{"compound": "TaNbC2", "space_group": "P-6m2", "system": "neutral Nb_i, 32-site supercell", "method": "PBEsol", "N(E) within ~0.4 eV of E_F [states/eV per atom]": 0.390}
{"compound": "YCu4Ga2", "space_group": "I4/mmm", "method": "r2SCAN", "average volume per atom [A^3/atom]": 14.7}
{"compound": "Ge4SSeTe2", "space_group": "R3m", "system": "neutral v_Te (site 1 of 2), 32-site supercell", "method": "HISS", "calculated largest E_g near the Fermi energy [eV]": 0.716, "calculated HOMO-LUMO energy gap ΔE_HL [eV]": 0.716}
{"compound": "Hf6O", "space_group": "R-3", "system": "neutral v_Hf, 28-site supercell", "method": "r2SCAN", "mean outward NN displacement Δr around the defect [Å]": 0.102, "largest host-atom relaxation distance [Å]": 0.102}